First-principles data

With the study of a defect (r2SCAN, against HSE06's band edges), we obtain for interstitial Mn in rutile SnO2 (P42/mnm) a formation energy of the interstitial with the Fermi level at midgap, referenced to the pure element of -1.91 eV.